| Crystal | System | Method | Remark | Bond dissociation energy at 0 K [eV] |
|---|---|---|---|---|
| the gas-phase dissociation CCl → C + Cl | - | CCSD(T)//ωB97X-D3(BJ) | not checked against measurements | 4.07 |
| loss of CO from FeF(CO)2 to give FeF(CO) in the gas phase | - | CCSD(T)//ωB97X-D3(BJ) | not checked against measurements; a ground state's spin is unsure; spin-contaminated | 0.71 |
| the gas-phase dissociation Rh(Me-amd)(cod) → Rh(Me-amd) + cod | Me-amd: N,N'-dimethylacetamidinato, cod: 1,5-cyclooctadiene | PBE0-D3(BJ)//ωB97X-D3(BJ) | not checked against measurements; a ground state's spin is unsure | 3.81 |
| dissociation of SiHFClI into SiHFI and Cl in the gas phase | - | ωB97M-V//ωB97X-D3(BJ) | not checked against measurements | 4.81 |
| gas-phase dissociation TiCl2(NMe2) → TiCl(NMe2) + Cl | - | B2GP-PLYP-D3(BJ)//ωB97X-D3(BJ) | not checked against measurements | 4.96 |
| dissociation of SiH(SiH3)2 into Si(SiH3)2 and H in the gas phase | - | ωB97M-V//ωB97X-D3(BJ) | not checked against measurements | 2.95 |
| gas-phase dissociation InMeF(dmp) → InMeF + dmp | dmp: 3-dimethylaminopropyl | B2GP-PLYP-D3(BJ)//ωB97X-D3(BJ) | not checked against measurements | 3.37 |
| gas-phase dissociation PPhCl2 → PCl2 + Ph | - | ωB97M-V//ωB97X-D3(BJ) | not checked against measurements | 3.45 |
| gas-phase dissociation SiMe2(vinyl) → SiMe(vinyl) + CH3 | - | CCSD(T)//ωB97X-D3(BJ) | not checked against measurements | 2.58 |
| gas-phase dissociation SnMeCl → SnCl + CH3 | - | ωB97M-V//ωB97X-D3(BJ) | not checked against measurements | 2.37 |
| the gas-phase dissociation SiMe3(iBu) → SiMe3 + iBu | - | ωB97M-V//ωB97X-D3(BJ) | not checked against measurements | 3.87 |
| gas-phase dissociation TaEtCl → TaEt + Cl | - | B2GP-PLYP-D3(BJ)//ωB97X-D3(BJ) | not checked against measurements; a ground state's spin is unsure | 5.21 |
| dissociation of SiH(OH)2 into Si(OH)2 and H in the gas phase | - | PBE0-D3(BJ)//ωB97X-D3(BJ) | not checked against measurements | 1.80 |
| dissociation of SiFClI into SiFI and Cl in the gas phase | - | B2GP-PLYP-D3(BJ)//ωB97X-D3(BJ) | not checked against measurements | 2.85 |
| dissociation of ReO2F into ReOF and O in the gas phase | - | CCSD(T)//ωB97X-D3(BJ) | not checked against measurements; some of this molecule's thresholds have a large triples correction | 6.96 |
| dissociation of SeI3 into SeI2 and I in the gas phase | - | ωB97M-V//ωB97X-D3(BJ) | not checked against measurements | 0.15 |
| dissociation of AcOH into CH2C(O)OH and H in the gas phase | parent molecule: acetic acid | ωB97M-V//ωB97X-D3(BJ) | not checked against measurements | 4.18 |
| gas-phase dissociation AlEt2Cl → AlEtCl + C2H5 | - | r2SCAN-D4//ωB97X-D3(BJ) | not checked against measurements | 2.95 |
| gas-phase dissociation AlH(SMe) → AlH + SMe | - | ωB97M-V//ωB97X-D3(BJ) | not checked against measurements | 2.23 |
| reaction HOCH2CH2OH(g) → 2 CH2OH(g) | parent molecule: ethylene glycol | ωB97M-V//ωB97X-D3(BJ) | not checked against measurements | 3.57 |
| gas-phase dissociation GeMe3(NC4H8) → GeMe3 + NC4H8 | ligand: pyrrolidino | PBE0-D3(BJ)//ωB97X-D3(BJ) | not checked against measurements | 3.05 |
| gas-phase dissociation GaH3(NMe3) → GaH2(NMe3) + H | - | B2GP-PLYP-D3(BJ)//ωB97X-D3(BJ) | not checked against measurements | 3.51 |
| the gas-phase dissociation Ir(CO)3 → Ir(CO)2 + CO | - | r2SCAN-D4//ωB97X-D3(BJ) | not checked against measurements | 1.82 |
| dissociation of CBr3I into CBr2I and Br in the gas phase | - | r2SCAN-D4//ωB97X-D3(BJ) | not checked against measurements | 2.06 |